formula, space group, functional, electron effective mass m* [m₀]
SrScGaO4, I4mm, GGA-PBE, 1.08